Simulation summary

| Crystal | System | Theory | Remark | Frozen-atom removal energy (to take neutral SiH2 far away with every atom frozen) [eV] |
|---|---|---|---|---|
| H-passivated Si0.5Ge0.5(100)-2×1 (one H on every dimer atom) after an uptake of 0.8 HCl/nm² | recoil ejection of SiH2 from the surface, surface-normal impulse toward the vacuum on all of SiH2, linked to the slab by 2 Si–Si bonds, its Si located 1.84 Å below the uppermost atom, 1.22 nm² cell at 0 K | DFT-r2SCAN | not checked against measurements | 5.13 |